Calculated properties

Compound	Symmetry	Method	Remark	Result
CdMn<sub>3</sub>Te<sub>4</sub>	P-3m1, no. 164	PBE	not the ground state	density of states within about 0.2 eV of the Fermi level 0.574 states/eV per atom; spin polarisation near the Fermi level 16.94 %; largest spin moment on one atom 3.986 μB
Rb2TaNbO6	Pm	PBEsol	-	mean distance from the Rb site to its 12 nearest neighbours 2.862 Å